DFT results

Compound  Case  Functional  Remark  Binding energy of the reactant to the surface (negative if bound) [eV]  Relative energy of the product (non-interacting reactants taken as zero) [eV]
otherwise Cl-passivated Si(001)-(2 × 1) surface  reaction NH3(g) → NH2* + H* (dissociative adsorption) at the two atoms of one dimer (bare Si and bare Si), calculated in a cell of 2.36 square nanometers  HSE06-D3(BJ)//r2SCAN+rVV10  not checked against measurements  -2.00  -2.55